First-principles data

- cubic Mn15FeAl16 [Fm-3m, cubic]: PBEsol lattice constant a 11.65 Å
- orthorhombic CoPt3Ni2 [Cmmm, orthorhombic]: PET-OMat-S (machine-learned potential) volume 13.4 Å³ per atom
- gupeiite (Fe3Si): PBEsol net moment 1.18 μB per atom [measured: saturation moment per atom 1.27 μB (D0_3, 6.5 K, bulk, prepared at 800 C)]
- rhombohedral Ti2Pt2GeSi [R3m, rhombohedral]: rev-vdW-DF2 (remark: doubtful: it includes the strain energy of another functional's geometry) energy of formation -0.89 eV per atom
- orthorhombic Ni2BiSbO8 [Imm2, orthorhombic]: HISS net moment 0.17 μB per atom
- cubic ScAgCuIn(110) surface [F-43m, cubic], d_slab = 6.9 Å: AM05 work function 3.85 eV
- tetragonal MoRh2Zn [P4/mmm, tetragonal]: PBEsol lowest optical phonon at the zone centre (negative if imaginary) 139.9 cm⁻¹
- Sr2Ti2O5 [P4/mmm], neutral Ti vacancy, 36-atom cell, from the pure elements: r2SCAN defect formation energy 3.33 eV
- orthorhombic SrMgAu(010) surface [Pnma, orthorhombic], d_slab = 8.9 Å: BEEF-vdW (remark: doubtful) density of states within about 0.2 eV of the Fermi level 0.542 states/eV per atom
- monoclinic RuRhCo3 [Cm, monoclinic]: r2SCAN+rVV10 net moment 1.58 μB per atom
- monoclinic WTaAs3 [C2/m, monoclinic]: vdW-DF3-opt1 density of states within about 0.2 eV of the Fermi level 0.409 states/eV per atom
- TiAl2 [Cmmm], Mo substituting for Al (site 1 of 3), 1 in 24: MACE-MPA-0 (machine-learned potential) substitution energy 0.56 eV
- tetragonal Pd2Cu(001) surface [I4/mmm, tetragonal], d_slab = 11.0 Å: HISS (remark: doubtful) work function 5.12 eV
- Ruddlesden-Popper Sr3Fe2O6(101) surface [I4/mmm, tetragonal], d_slab = 7.5 Å: r2SCAN (remark: not the ground state) largest spin moment on one atom 3.854 μB
- orthorhombic Sr4FeSbO8 [Cmmm, orthorhombic]: PBEsol (remark: not the ground state) largest spin moment on one atom 3.843 μB
- LaCrAs2, thin (11-20)-oriented layer, ≈8-Å-thick layer with the outermost La substituted by Y, indices in the ordered crystal's lattice basis: HSEsol net moment 0.98 μB per atom
- hexagonal MgCu2 [P63/mmc, hexagonal], Ag substitutional on Mg (AgMg), sublattice concentration 1/12: AM05 (remark: doubtful: it includes the strain energy of another functional's geometry) substitution energy 0.36 eV
- La5Au [P4/mmm]: MS0 density of states within about 0.4 eV of the Fermi level 1.314 states/eV per atom
- monoclinic Y2I2Cl [C2/m, monoclinic], Zr substitutional on Y (ZrY) (next to 1 Cl), sublattice concentration 1/12: r2SCAN+D3(BJ) net spin moment of the cell 1 μB, largest spin moment on one atom 0.576 μB
- tetragonal K2HgSnSe4 [I-42m, tetragonal], neutral missing Hg atom (VHg), 32 atoms/cell: r2SCAN net spin moment of the cell 2 μB, largest spin moment on one atom 0.325 μB
- trigonal Y3NiAl3Ge2 [P31m, trigonal], Si substitutional on Ge (SiGe), sublattice concentration 1/6: PBEsol substitution energy 0.13 eV
- Sr2Ag4ZnAl3 [P-4m2], neutral Al vacancy (5-fold site), 40-atom cell, from the pure elements: MACE-MPA-0 (machine-learned potential) defect formation energy 0.76 eV
- orthorhombic Sc3S4 [Cmmm, orthorhombic]: r2SCAN density of states within about 0.4 eV of the Fermi level 0.278 states/eV per atom
- UPt3 [P63/mmc], (10-10) surface, 9.8 Å film: PBEsol work function 3.95 eV
- monoclinic GeSi7C7Sn [Cm, monoclinic], neutral antisite Ge on the Si sublattice (GeSi) (site 5 of 7), 48 atoms/cell: optB88-vdW density of states within about 0.4 eV of the Fermi level 0.076 states/eV per atom
- rhombohedral Na3TeF [R-3m, rhombohedral], Sb substitutional on Te (SbTe), sublattice concentration 1/7: SevenNet-0+D3(BJ) (machine-learned potential) substitution energy 1.56 eV
- tetragonal CaLa2Pd3 [P4/mmm, tetragonal], Sr substitutional on La (SrLa), sublattice concentration 1/8: PBEsol density of states within about 0.4 eV of the Fermi level 0.565 states/eV per atom
- triclinic Y7AuO12 [P1, triclinic], pair in the middle configuration: PBEsol (remark: doubtful: two programs disagree under PBEsol) interaction energy of the pair (negative for attraction) -1.668 eV
- rhombohedral Co2AgAl4 [R3m, rhombohedral], Pt substitutional on Co (PtCo) (3-fold site), sublattice concentration 1/8: PBEsol density of states within about 0.4 eV of the Fermi level 0.600 states/eV per atom, spin polarisation near the Fermi level -23.61 %, net spin moment of the cell 5.144 μB, largest spin moment on one atom 1.060 μB
- tetragonal Ba3Hf2O7 [I4/mmm, tetragonal], Sc substitutional on Hf (ScHf), sublattice concentration 1/4: WC largest spin moment on one atom 0.102 μB
- Ba2Ga2Al2Se7S [Cm]: r2SCAN shear modulus (Hill average) 17.55 GPa, Young's modulus (Hill average) 44.20 GPa, energy of mixing from BaGaAlS4 and BaGaAlSe4 in the P4/nbm structure 2.366 meV/atom, Poisson's ratio (Hill average) 0.259, longitudinal speed of sound in a polycrystal 3.533 km/s, transverse speed of sound in a polycrystal 2.015 km/s
- monoclinic Ag2MnCr2S6(010) surface [C2/m, monoclinic], d_slab = 5.1 Å: LDA largest spin moment on one atom 2.993 μB